Computed values

Compound	Case	Theory	Remark	Result
amorphous indium gallium zinc oxide with an atomic ratio of In:Ga:Zn = 1:2:1	Ga atom (with a share of the trapped electrons; neighbours O at 1.85, 1.92 and 1.97 Å; nearest metal Zn at 2.44 Å; 1.44 Å from the defect) at an O vacancy with one H 2.4 Å away (charge -1; as H on metal; the missing O was bonded to 3 Ga; the metals nearest to the vacant site are Ga at 1.4 Å, Zn at 2.0 Å, Ga at 2.3 Å, Zn at 3.0 Å and Ga at 3.2 Å)	HSE06 on r²SCAN geometries	such values missed their lab check; a learned potential made the glass; metals trap two of the electrons, and in HSE06 such forms are almost never as stable as charge +1	quadrupole coupling C_Q of ⁷¹Ga -31.1 MHz; field-gradient asymmetry η 0.32
amorphous indium gallium zinc oxide with an atomic ratio of In:Ga:Zn = 1:4:1	Ga atom (bonded to 4 O; to 5 O without the defect; 2.78 Å from the defect) at interstitial H (charge -1; as a hydroxyl; nearest metals Ga at 2.4 Å, Ga at 2.4 Å, Ga at 2.5 Å, In at 2.6 Å and Ga at 2.8 Å)	r2SCAN meta-GGA	such values missed their lab check; a learned potential made the glass; metals trap two of the electrons, and in HSE06 such forms are almost never as stable as charge +1; includes a lasting rearrangement of the glass	quadrupole coupling C_Q of ⁷¹Ga -22.2 MHz; field-gradient asymmetry η 0.74
amorphous oxide of Ga and Zn in the atomic ratio 2:1	Ga atom (bonded to 4 O; 3.33 Å from the defect) at an O vacancy holding two H (charge 0; as two H on metals; the missing O was bonded to 3 Ga; nearest metals Ga at 1.8 Å, Ga at 2.1 Å, Ga at 2.2 Å, Zn at 3.4 Å and Ga at 3.5 Å)	LAK on r²SCAN geometries	such values missed their lab check; a learned potential made the glass	quadrupole coupling C_Q of ⁷¹Ga 17.5 MHz
amorphous oxide of In and Ga in the atomic ratio 1:5	Ga atom (bonded to 5 O at 1.87 to 2.14 Å), pristine, quenched model 3	HSE06 on r²SCAN geometries	such values missed their lab check; a learned potential made the glass	quadrupole coupling C_Q of ⁷¹Ga -19.6 MHz
amorphous In-Ga oxide (In:Ga = 1:2)	Ga atom (bonded to 4 O; 3.70 Å from the defect) at an O vacancy with one H 4.3 Å away (charge +1; as H on metal; the missing O was bonded to 1 In and 2 Ga; the metals nearest to the vacant site are Ga at 1.9 Å, In at 2.0 Å, Ga at 2.3 Å, In at 2.9 Å and Ga at 3.5 Å)	HSE06 on r²SCAN geometries	such values missed their lab check; a learned potential made the glass	quadrupole coupling C_Q of ⁷¹Ga -14.8 MHz
amorphous In-Ga-Zn oxide (In:Ga:Zn = 2:3:1)	Ga atom (bonded to 4 O; 3.06 Å from the defect) at an O vacancy holding two H (charge 0; as two H on metals; the missing O was bonded to 1 In, 2 Ga and 1 Zn; nearest metals Ga at 2.0 Å, Ga at 2.2 Å, In at 2.3 Å, Zn at 2.8 Å and Ga at 3.4 Å)	HSE06 on r²SCAN geometries	such values missed their lab check; a learned potential made the glass	quadrupole coupling C_Q of ⁷¹Ga -14.7 MHz
amorphous Ga2O3 (a-Ga2O3)	Ga atom (bonded to 4 O at 1.83 to 1.92 Å) (the higher in coupling of 2 such), pristine, quenched model 6	r2SCAN meta-GGA	such values missed their lab check; a learned potential made the glass	quadrupole coupling C_Q of ⁷¹Ga 32.6 MHz; field-gradient asymmetry η 0.09
amorphous oxide of Ga and Zn in the atomic ratio 5:1	Ga atom (bonded to 4 O at 1.81 to 1.95 Å), pristine, quenched model 7	r2SCAN meta-GGA	such values missed their lab check; a learned potential made the glass	quadrupole coupling C_Q of ⁷¹Ga 28.3 MHz; field-gradient asymmetry η 0.05
amorphous oxide of Ga and Zn in the atomic ratio 1:1	Ga atom (neighbours O at 1.83, 1.84, 1.88 and 1.95 Å; nearest metal Zn at 3.08 Å; 2.71 Å from the defect) at an O vacancy (charge +2; the missing O was bonded to 2 Ga and 1 Zn; nearest metals Ga at 1.9 Å, Zn at 2.0 Å, Ga at 2.7 Å, Ga at 3.3 Å and Zn at 3.4 Å)	r2SCAN meta-GGA	such values missed their lab check; a learned potential made the glass	quadrupole coupling C_Q of ⁷¹Ga 20.1 MHz; field-gradient asymmetry η 0.64